DFT results

formula, symmetry, method, remark, result
KNaTlPO₄, "I4̄, tetragonal", SevenNet-l3i5 (machine-learned potential), -, highest zone-center phonon frequency of the computed cell 932.3 1/cm
Ge, "I4/mmm, tetragonal", GFN1-xTB (tight binding), -, highest zone-center phonon frequency of the computed cell 239.4 1/cm
HfZr₂Fe₆Al₃, "Immm, orthorhombic", DFT (r2SCAN), doubtful, highest zone-center phonon frequency of the computed cell 296.6 1/cm
FeMn2Co3Pt4, Amm2, PET-OMat-S (machine-learned potential), -, highest zone-center phonon frequency of the computed cell 286.0 1/cm
La8IrRuZn6, Cmmm, PET-OMat-S (machine-learned potential), -, highest zone-center phonon frequency of the computed cell 146.1 1/cm; La₄RuZn₃–La₄IrZn₃ mixing energy (I4/mmm endmembers as reference) -0.317 meV per atom
HfTiPt₃, "Cmcm, orthorhombic", MACE-MPA-0 (machine-learned potential), -, highest zone-center phonon frequency of the computed cell 207.6 1/cm; Hf₂Pt₃–Ti₂Pt₃ mixing energy (I4/mmm endmembers as reference) 2.828 meV per atom
Rb₂SnBr₂Cl₄, "I4/mmm, tetragonal", r2SCAN+D3(BJ)-ATM, -, highest zone-center phonon frequency of the computed cell 300.9 1/cm; Rb₂SnBr₆–Rb₂SnCl₆ mixing energy (Fm3̄m endmembers as reference) 4.509 meV per atom
CaMgMo₂O₈, "P422, tetragonal", WC, -, highest zone-center phonon frequency of the computed cell 845.0 1/cm
SnPb₃HgSe₅, "Cm, monoclinic", MACE-MPA-0 (machine-learned potential), -, highest zone-center phonon frequency of the computed cell 142.0 1/cm
PuP, "Fm3̄m, cubic", SevenNet-0 (machine-learned potential), -, highest zone-center phonon frequency of the computed cell 190.8 1/cm
Pd3TeS2, R32, PET-OMAD-S (machine-learned potential), -, highest zone-center phonon frequency of the computed cell 250.2 1/cm
TiVS₄, "I4₁md, tetragonal", MACE-MPA-0 (machine-learned potential), -, highest zone-center phonon frequency of the computed cell 362.9 1/cm
KNaMnH₆, "F4̄3m, cubic", SevenNet-0 (machine-learned potential), -, highest zone-center phonon frequency of the computed cell 1895 1/cm
CaMg₃Ge₈O₂₀, "Pm, monoclinic", rigid-ion Morse (force field), -, highest zone-center phonon frequency of the computed cell 950.3 1/cm; CaGe₂O₅–MgGe₂O₅ mixing energy (Pbam endmembers as reference) 2.666 meV per atom
Be2Si2PSbAs2, P1, MACE-MPA-0 (machine-learned potential), -, highest zone-center phonon frequency of the computed cell 571.5 1/cm
Tl3GaS4, I422, DFT (PBEsol), -, highest zone-center phonon frequency of the computed cell 298.3 1/cm